Simulation summary

ScCuCdAl in F4̄3m; DFT-LDA; average volume per atom 16.1 Å³ per atom
TaTiSi₂ in Cmmm, ε_biax = -3% in the (001) plane; DFT (PBE); average volume per atom 14.9 Å³ per atom
Si2GeSn in P-6m2; r2SCAN meta-GGA; average volume per atom 24.1 Å³ per atom
Ge2SiN4 in Cc; DFT (PBEsol); average volume per atom 10.7 Å³ per atom